DFT results

HSE06 run on diamond cubic silicon [Fd3̄m, No. 227], substitutional Ni dopant, charge q = -2, electron spin 1, symmetry ≈ C_3v finished: sum of Ni atomic spin populations = 1.09 electrons, sum of Si atomic spin populations = 0.91 electrons